Computed values

cubic RhAl3 (No. 223) was studied in HSE12s, where its DOS within ~0.2 eV of E_F equals 0.124 states/eV per atom. La4Al2O (I4/mmm) (on the lattice of La4Ga2O) was studied in HSE06, where its DOS within ~0.2 eV of E_F equals 0.538 states/eV per atom. tetragonal Hf2CrIn (No. 123) was studied in r2SCAN, where its DOS within ~0.2 eV of E_F equals 0.621 states/eV per atom and its mean magnitude of the group velocity on the Fermi surface equals 3.357 10⁵ m/s. tetragonal Mg6AlGa (No. 123) (with the lattice vectors of Mg6AlSn) was studied in r2SCAN, where its DOS within ~0.2 eV of E_F equals 0.405 states/eV per atom.